WC predicts that zircon-type LuVO4 [I41/amd] has an E_form of -3.12 eV/atom. HSE06 predicts that a substitutional germanium impurity at the cobalt site (Ge_Co) in a sheet of AlCl6Co (1 in 4) (remark: doubtful) has an EA of 6.64 eV. r2SCAN-L gives a substitutional gallium impurity at the platinum site (Ga_Pt) in AuMg4PdPt2 [#166] (1 in 8) a mean density of states in a window of roughly ±0.4 eV centred on EF of 0.327 states/eV per atom. HSE06 predicts that a substitutional hafnium impurity at the ruthenium site (Hf_Ru) in RuO2 (ruthenia) [#205] (1 in 8) has a ΔE_sub of -6.19 eV. r2SCAN+D3(BJ) gives a nanosheet of Te4VZr [#10] (2 layers) a net magnetic moment μ of 0.25 Bohr magnetons per atom. DD-r2SCANH gives a substitutional silicon impurity at the germanium site (Si_Ge) in BeGeNa2Se4 [#82] (1 in 4) a theoretical largest energy gap near the Fermi level of 3.607 eV and a theoretical E_LUMO − E_HOMO of 3.607 eV. vdW-DF3-opt2 gives a nanosheet of ordered Sr0.5Ca0.5I2 [#10] (2 layers) a valence band maximum below the vacuum level of 6.87 eV. r2SCAN+SOC gives the (001) surface plane of Nb2TaW8 [#12] (20.6 Å film) a surface energy of 3.68 J/m². PBEsol predicts that CoNi3Si4Zr4 [#6] has a volume per atom of 14.6 Å³/atom. rev-vdW-DF2 predicts that TaW2Mo [F-43m] (remark: doubtful: it includes the strain energy of another functional's geometry) has an E_form of -0.12 eV/atom. LDA predicts that a neutral bromine monovacancy (V_Br) in BrClH2K4 [#10] (32-atom cell) (remark: doubtful) has a total magnetic moment per cell of 0.000 Bohr magnetons and a largest single-site spin moment (m_max) of 0.000 Bohr magnetons. PBEsol predicts that the (100) surface of YPt3P [I4mm] (7.9 Å film) has a surface energy of 1.71 J/m². WC predicts that a neutral yttrium monovacancy (V_Y) (site 3 of 3) in ordered Y3Ta0.5Nb0.5O7 [#12] (44-atom cell, from the pure elements) (remark: doubtful: it includes the strain energy of another functional's geometry) has a formation energy of 13.64 eV. PBEsol gives the (001) surface plane of AlMo6Ti2 [#12] (9.6 Å film) a surface energy of 2.84 J/m². r2SCAN+D3(BJ)-ATM gives the (010) surface plane of CLa6O5 [#12] (16.4 Å film) a surface energy of 1.28 J/m². HSE06 gives the (11-20) surface plane of O3-sodium titanium disulfide [#166] (3.5 Å film) a mean density of states in a window of roughly ±0.2 eV centred on EF of 0.527 states/eV per atom.